Calculated properties

Q: What does ωB97X-D3(BJ) give for the transition state of the gas-phase oxidative addition Rh(C2H4)Cp + SiHCl3 → RhH(SiCl3)(C2H4)Cp (on the singlet potential energy surface)?
A: The magnitude of the imaginary vibrational frequency is 162 cm⁻¹ and the Hirshfeld charge of the first reactant fragment is -0.04 e.

Task: estimate the r²SCAN ΔSCF on r²SCAN+rVV10 geometries result for a surface Zn atom (bonded to H and 3 O; 0.3 Å above the adsorbate-free surface's top heavy atom) beside reacted GeH4 (split into GeH3 (on O) and H (on Zn)) on bare wurtzite ZnO(10-10) surface (θ = 0.75 nm⁻²) (remark: its lab check passed, but had no case like this; other products may be lower).
Answer: zinc 2p3/2 core-electron binding energy shift (ΔCEBE) from the same level in the substrate 0.41 eV, initial-state Zn 2p3/2 chemical shift referenced to the substrate signal 0.49 eV and relaxation contribution to the Zn 2p3/2 chemical shift with respect to the substrate peak -0.08 eV

Task: estimate the r²SCAN result for N at the Cu(001)/TiN(001) coincidence interface (solute at an Cu site, 1.1 Å from the interface plane, 0.83 nm² of interface per solute atom, matching 13:9 surface unit cells, rotated 33.7°, TiN at 1.5% and 1.5% strain) (remark: not checked against measurements; an idealized interface, with no sites tried inside the TiN; the solute relaxes over 1 Å off that site).
Answer: solute segregation energy, referenced to an interstitial site in bulk Cu (negative values favour segregation) -1.47 eV

Q: What does r²SCAN+rVV10 give for the band of the bend of OH bonded to Si (the higher in wavenumber of 2 such; one mode per cell) at the reacting site before the step O-Ru(EtCp)* + N2H4 → O-Ru(NHNH2)* + EtCpH (earlier: Ru(EtCp)(dmpd) binds at O-H and loses dmpd as Hdmpd; dmpd = 2,4-dimethylpentadienyl) on α-cristobalite SiO2(101) with 4.9 single silanols per nm² (1.6 nm² cell) (remark: not checked against measurements)?
A: The IR intensity per cell from the dynamic dipole normal to the surface is 41 km/mol.

Q: What does harmonic transition-state theory on rev-vdW-DF2 give for Ru(acac)2(CO)2* → Ru(acac)(CO)2* + acac* on Ru(0001) with 3.8 NH nm⁻² preadsorbed (1.59 nm² cell, acac: acetylacetonate) (remark: this method missed its lab check on clean surfaces' barriers; DFT didn't follow the whole path; may be too fast, as any rise to the separated fragments isn't counted)?
A: The log10 of the forward rate constant in s⁻¹ at 200 °C is 6.3, the log10 of the forward rate constant in s⁻¹ at 300 °C is 7.6 and the log10 of the forward rate constant in s⁻¹ at 400 °C is 8.5.

Task: estimate the RPBE-D3//r²SCAN+rVV10 result for Hf(NMe2)4 adsorbed on bare tetragonal SrTiO3(001), TiO2-ended (coverage 0.83 per nm², reacted: split into HfC6H18N3 (on O and Ti) and C2H6N (on Ti), 1 Hf-N bond opened) (remark: not checked against measurements; the real surface's reconstruction is left out; other products may be lower).
Answer: energy of reactive adsorption from the gas phase, negative for exothermic adsorption -4.74 eV

Q: What does ωB97X-D3(BJ) give for the transition state of the gas-phase reaction CoCp(CO)2 + Si(OH)(OSiH3)3 → Co(OH)(CO)2 + Si(OSiH3)3(cyclo[CHCHCHCHCH]) (triplet path; second reactant: a molecular model of a lone silanol; surface modeled: silica) (remark: another of the model's groups binds in the highest saddle, which may lie too low)?
A: The bond-breaking Co···C distance is 2.31 Å, the breaking-bond Co-C MBO is 0.56, the bond-breaking Si···O distance is 1.71 Å, the breaking-bond Si-O MBO is 1.00, the Co···O separation in the nascent bond is 2.18 Å and the MBO of the forming Co–O bond is 0.24.

Q: What does rev-vdW-DF2 give for SiCl2 adsorbed on Si-terminated Mo3Si(110) precovered with 14.8 Si per nm² (1.35 nm² cell) (remark: an adsorbed state may be short-lived; the layer has a lower arrangement that the search missed)?
A: The q_ads (Bader) is -0.20 e, the adsorbate-induced work function change is 0.26 eV and the wavenumber of the stiffest harmonic adsorbate mode is 496 cm⁻¹.

Q: What does HSE06 ΔSCF give for an O atom (bonded to 3 La at 2.31 to 2.36 Å; 3.9 Å from the defect's centre; 6.3 Å into the amorphous La2O3 from the interface) at an O vacancy (charge +2; 3.5 Å into the amorphous La2O3 from the interface) in a stack of amorphous La2O3 on amorphous HfO2 (remark: atoms' shifts narrowly missed their lab check; one small model of the interface; includes a wider rearrangement of the stack)?
A: The ΔEB(O 1s) relative to the same atom in the defect-free system is 0.29 eV.

Task: estimate the HISS result for N on O's site in amorphous In-Zn oxide (In:Zn = 5:1) (Fermi level at the conduction band minimum, against ½N2 and ½O2) (remark: a learned potential made the glass; not checked against measurements, and a related check on crystals missed).
Answer: formation energy standard deviation among defect sites, charge -1 0.36 eV

Task: estimate the PBEsol ΔSCF on r²SCAN+rVV10 geometries result for a C atom (bonded to 2 H and 2 C) of intact adsorbed EtCOOH on structurally distorted (100)-oriented cubic TaN with a bare surface (θ = 0.65 nm⁻²) (remark: its lab check passed, but had no case like this; the thin slab distorts; the surface is metastable, as it has a lower form; the slab is probably too thin, so it may be 0.4 eV off; at best metastable, as a reacted form is lower; the hole is probably overscreened in this small cell).
Answer: C 1s binding energy (referenced to the Fermi level, calibrated to one measured line) 286.00 eV

Task: estimate the GGA-PBEsol result for C at the symmetric Σ5 (210)[001] tilt GB in W (bcc) (1.11 solutes per nm² of boundary) (remark: the same calculation in r2SCAN missed its lab check).
Answer: minimum segregation energy over all sites, relative to the most stable bulk W site (negative if bound) -2.76 eV

Q: What does HSE06 ΔSCF on r²SCAN+rVV10 geometries give for a surface N atom (bonded to Al, and to Ta of the adsorbate; accepting 2 H bonds from N; level with the adsorbate-free surface's top heavy atom) beside the adsorbed product of the step N-H* + N-Ta(NH2)4* → (N)2Ta(NH2)3* + NH3 (earlier: TaCl5 binds at N-H and loses Cl as HCl, then NH3 replaces the grafted group's Cl with NH2, releasing HCl (four times)) on AlN(10-10) with one NH2 adsorbed at each top-layer Al site and one H at each top-layer N site (θ = 1.08 nm⁻²) (remark: its lab check passed, but had no case like this; one NH2 had gained or lost an atom beforehand, which the equation doesn't show; the product may have lower forms)?
A: The N 1s binding energy (referenced to the vacuum level of the adsorbate-free surface, calibrated to one measured line) is 399.98 eV and the nitrogen 1s core-electron binding energy shift (ΔCEBE) from the same level in the substrate is -0.96 eV.

Task: estimate the HSE06 result for an Al dopant on a Si site complexed with a B dopant on a Si site in orthorhombic disilicon dinitride oxide (Si2N2O) in Cmc2_1 (charge -1, spin 1/2, about C1 symmetry, nucleus: B with 1 O at 1.46 Å and 3 N at 1.57 to 1.62 Å, part of the defect, 1.62 Å from the atom with the most spin) (remark: in a test radical the isotropic part was over 25% off the all-electron value).
Answer: a_iso(¹¹B) -15.0 MHz and dipolar hyperfine coupling T of ¹¹B (A∥ = a_iso + 2T) 2.22 MHz

Task: estimate the HSE06-D3(BJ)//r²SCAN+rVV10 result for the reaction Hf* + F* + SiH4(g) → HfH* + SiH3F(g) at a top Hf atom (originally bonded to 6 F; already out on the surface, 6.3 Å from its lattice site) on F-terminated m-HfO2(-111) (18.3 F nm⁻²) (restructured surface, 1.31 nm² supercell) (remark: not checked against measurements; the surface has many rebuilt forms, and lower ones may exist; the surface is metastable, as it has a lower form).
Answer: reaction energy ΔE for taking up the ligand 1.09 eV

Q: What does LAK on r²SCAN geometries give for an O atom (bonded to 3 Ga; 2.33 Å from the defect) at an O vacancy (charge +2; the missing O was bonded to 4 Ga; nearest metals Ga at 2.1 Å, Ga at 2.2 Å, Ga at 2.3 Å, Ga at 2.5 Å and Ga at 3.4 Å) in glassy Ga2O3 (remark: such values missed their lab check; a learned potential made the glass)?
A: The ¹⁷O NMR quadrupolar coupling parameter C_Q is 7.28 MHz.

Q: What does r²SCAN on HSE06 geometries give for an Ir dopant on a Si site in beta-silicon nitride (charge 0, spin 1/2, about Cs symmetry, nucleus: Si with 4 N at 1.71 to 1.72 Å, 3.14 Å from the atom with the most spin)?
A: The ∫(ρ↑ − ρ↓) dV over the atom's Voronoi cell is 0.007 electrons.

Q: What does optB88-vdW//rev-vdW-DF2 give for CHCCC* → CCCC* + H* on the Sc/Si-terminated ScSi(010) surface (lattice constants c < a < b) (remark: not checked against measurements)?
A: The reaction energy with each species adsorbed separately is -0.02 eV.

Q: What does r²SCAN give for an added Mn atom in NiSi in Pnma (having taken the site of one Ni, which it pushed off)?
A: The Mn Bader charge is 0.14 e, the magnetic moment on the Mn atom is 1.57 μB, the Ω_rel is 14.4 Å3, the minimum Mn-Si distance is 2.31 Å and the minimum Mn-Ni distance is 2.48 Å.

Q: What does RPBE + harmonic transition-state theory on rescaled r²SCAN geometries and vibrations give for diffusion of interstitial B in hexagonal zirconium (Zr) in P6_3/mmc (slowest direction, parallel to [001]) (remark: the same calculation in r2SCAN missed its lab check on diffusivities)?
A: The log10 diffusivity (m²/s, T = 100 °C) is -27.1, the log10 diffusivity (m²/s, T = 400 °C) is -17.6, the log10 diffusivity (m²/s, T = 800 °C) is -13.2, the apparent activation energy of the diffusion coefficient at 400 °C is 1.58 eV and the base-10 logarithm of the Arrhenius prefactor for diffusion in m²/s at 400 °C is -5.8.

Q: What does HSE06 on r²SCAN+rVV10 geometries give for scandium and vanadium co-doped o-HfO2 (Pbcn), dopant contents 6.25% Sc and 6.25% V of cation sites (fully relaxed Hf28Sc2V2O64 supercell, one special quasi-random structure) (remark: not checked against measurements)?
A: The computed band gap Eg (counting any defect levels) is 3.6 eV.

Task: estimate the HSE06 on r²SCAN geometries result for an H atom (neighbours Zn at 1.59 Å (which has 3 O), Zn at 1.78 Å (3 O); nearest O at 2.58 and 2.63 Å) at an O vacancy with one H 2.2 Å away (charge -1; as H on metal; the missing O was bonded to 2 In and 1 Zn; the metals nearest to the vacant site are In at 1.6 Å, In at 1.8 Å, Zn at 2.3 Å, In at 3.2 Å and In at 3.3 Å) in amorphous indium-zinc oxide (1:1 In:Zn) (remark: such values missed their lab check, which had only other elements; a learned potential made the glass; the structure isn't a minimum in HSE06; it may ionize in a larger cell; metals trap two of the electrons, and in HSE06 such forms are almost never as stable as charge +1).
Answer: ²H NMR quadrupolar coupling parameter C_Q 0.055 MHz and asymmetry parameter of the nuclear quadrupole interaction 0.61

Task: estimate the rev-vdW-DF2 result for CF2 on Ir(100).
Answer: q_ads (Bader) -0.30 e, Δφ on adsorption at 1.19 nm² per adsorbate 0.13 eV and wavenumber of the stiffest harmonic adsorbate mode 1016 cm⁻¹

Q: What does r²SCAN+rVV10 give for one N2 molecule in GeSe with an amorphous structure (most favorable site in one cell, center to nearest glass atom 2.22 Å before insertion, shortest contact after insertion 2.95 Å for N–Ge, no thermal motion) (remark: a learned potential made the glass; bonds of the glass change)?
A: The highest harmonic frequency from the guest-only partial Hessian is 2430 cm⁻¹, the 2nd largest harmonic wavenumber of the guest species with the host immobilized is 190 cm⁻¹, the ω_harm of the guest (3rd highest mode, fixed host) is 170 cm⁻¹, the 4th highest harmonic frequency of the guest (host atoms fixed) is 120 cm⁻¹, the 5th highest harmonic frequency of the guest (host atoms fixed) is 100 cm⁻¹ and the 6th highest harmonic frequency of the guest (host atoms fixed) is 70 cm⁻¹.